{"compound": "freestanding (110)-oriented nonpolar Pbcn Hf0.5Zr0.5O2 thin film with a thickness of 4 cation layers", "system": "cations ordered in alternating Hf and Zr planes, 2 H2O added to each face of the 39 Å² surface cell, Miller indices for a 5.0 × 5.7 × 5.2 Å cell", "method": "LDA on r2SCAN+rVV10 geometries", "remark": "not checked against measurements; sensitive to the arrangement of H", "magnitude of the difference between its faces' vacuum levels [eV]": 0.00}
{"compound": "vacuum-separated HfO2 (-101) slab containing 8 cation layers and constructed from the monoclinic structure (space group P21/c)", "system": "each surface carrying 3 added NH3 per 35 Å²", "method": "r2SCAN on r2SCAN+rVV10 geometries", "remark": "not checked against measurements; some molecules are loosely bound and turn easily; sensitive to the arrangement of H", "magnitude of the difference between its faces' vacuum levels [eV]": 0.01}